First-principles data

Compound & Case & Method & Remark & net Ru growth per cycle at 300 °C [atoms/nm²] & net Ru growth per cycle at 400 °C [atoms/nm²] \\
\hline
thermal ALD Ru on Ru(0001), pulse sequence RuCl4 → CH3CH2I → H2 & doses: 10 Pa for 2 s then 100 Pa for 10 s then 100 Pa for 10 s, with 5 s purges & a mean-field microkinetic model on optB88-vdW//rev-vdW-DF2 (worse than guessing on published processes) & this model missed its lab check; unlimited, CVD-like growth from an endless supply of gas & 2.2 & 23 \\